Simulation summary

formula & symmetry & system & theory & ionization potential [eV] & observed \\
\hline
(10-10)-oriented HgTe surface & No. 154 & 6.8 Å thick & DFT (PBE) & 4.82 & HgTe (F-43m): ionisation energy 5.5 eV (photoelectric threshold) \\